Calculated properties

- Al3NP2 (P3m1, No. 156), -1% (0001) biaxial strain: DFT (PBEsol) (remark: without LO-TO splitting) highest phonon wavenumber at q = 0 (without LO–TO splitting) 667 cm-1